First-principles data

- GaAl5P3As3 in Pm, neutral As vacancy (site 1 of 3), 24-atom cell: DFT-PBEsol (remark: doubtful) net spin moment of the cell 0.258 μB, largest spin moment on one atom 0.019 μB
- Al2Ga4PAs5 in No. 6, neutral arsenic vacancy (site 5 of 5), 24-atom simulation cell: DFT-r2SCAN net spin moment of the cell 0.925 μB, largest spin moment on one atom 0.097 μB
- TaMo3CN3 in P3m1: vdW-DF3-opt2 density of states within about 0.4 eV of the Fermi level 0.339 states/eV per atom
- Ti2HfBa3O9 in No. 164, vanadium substituting for titanium, 1/4 substitution: HISS net spin moment of the cell 1 μB, largest spin moment on one atom 0.864 μB
- Cs3H2F in No. 71, (001) slab, thickness t = 6.5 Å: r2SCAN+D3(BJ)-ATM calculated smallest direct gap 2.912 eV
- ZnAg2SiTe4 in No. 121, neutral zinc on the silicon site, 32 atoms per supercell, pure elements as reference: DFT (LDA) (remark: doubtful: it includes the strain energy of another functional's geometry) defect formation energy -0.52 eV
- La6As2SeS3 in No. 12, neutral sulfur on the arsenic site, 36 atoms per supercell, pure elements as reference: r2SCAN+SOC (remark: doubtful: it includes the strain energy of another functional's geometry) defect formation energy -1.03 eV
- Au4SrBa in No. 71, (100) slab, thickness t = 9.5 Å: PET-OMat-S (machine-learned potential) surface energy 0.57 J/m²
- RuCo2GeSi2 in P4mm: DFT-PBEsol lowest optical phonon at the zone centre (negative if imaginary) 98.76 cm⁻¹
- NiTa2O6 in P42/mnm, (001) surface, 9.0 Å film: DFT-PBEsol electron affinity 5.99 eV
- Al3Nb4 in No. 65, tin substituting for aluminum, 1/12 substitution: SCAN+rVV10 density of states within about 0.4 eV of the Fermi level 0.768 states/eV per atom
- ErOs2Si2 in I4/mmm, (100) surface, 4.1 Å film: DFT-r2SCAN (remark: doubtful: the cell isn't fully relaxed) net moment 0.79 μB per atom
- Sn6CuAu2Ni3 in No. 164: DFT-PBEsol (remark: without LO-TO splitting) top optical phonon 241 cm⁻¹
- Ni2ScP2 in No. 139, (100) slab, thickness t = 5.6 Å: DFT-HSE06 density of states within about 0.2 eV of the Fermi level 0.483 states/eV per atom
- PtCo2Ir in No. 129, (100) slab, thickness t = 3.7 Å: DFT-HSE06 (remark: doubtful: the result may owe much to the strain of another method's geometry) largest spin moment on one atom 2.405 μB
- La2Sr, film with its surfaces parallel to the (110) planes, approximately 8 Å thick, with Eu on the outermost Sr sites: DFT-PBEsol net moment 1.70 μB per atom
- BiAlSr2O6 in No. 87, neutral oxygen vacancy (6-fold site), 30-atom simulation cell: DD-r2SCANH (remark: doubtful) calculated widest gap near the Fermi level 1.645 eV
- Ag2CuAl2 in R-3m: DFT-PBEsol lowest optical phonon at the zone centre (negative if imaginary) 58.23 cm⁻¹
- InPd3 in No. 221, iron substituting for palladium, 1/24 substitution: DFT-HSE06 substitution energy -0.42 eV
- RhLiRb2Br6 in No. 164, (11-20) slab, thickness t = 10.9 Å: SevenNet-l3i5+D3(BJ) (machine-learned potential) surface energy 0.24 J/m²
- Ti3CN2 in No. 63, (010) slab, thickness t = 12.7 Å: r2SCAN+rVV10 density of states within about 0.2 eV of the Fermi level 0.355 states/eV per atom
- AlCu2Ni3 in No. 164, (0001) slab, thickness t = 12.3 Å: DFT (LDA) (remark: doubtful: it includes the strain energy of another functional's geometry) surface energy 2.44 J/m²
- CuPt7 in No. 225, lead substituting for copper, 1/4 substitution: DFT-PBEsol (remark: doubtful) substitution energy 0.40 eV
- Sn5RhLa in No. 123, antimony substituting for tin (11-fold site), 1/20 substitution: r2SCAN+rVV10 (remark: doubtful: the cells may differ in a second way, such as a distortion that only some of them made, so their differences needn't come from the stated change) substitution energy 0.06 eV